## SnCuO2, 2D slab, ΔL/L_0 = +2.4% along the in-plane direction orthogonal to a shortest lattice vector, other dimensions clamped
PBE+D3(BJ) results
uniaxial stress (tension positive): 1.562 N/m

## HfZrSn2Se8, 2D slab, uniaxial Δa/a_0 = -1.2%, with a the shortest lattice vector
DFT (LDA) results
uniaxial stress (tension positive): -0.051 N/m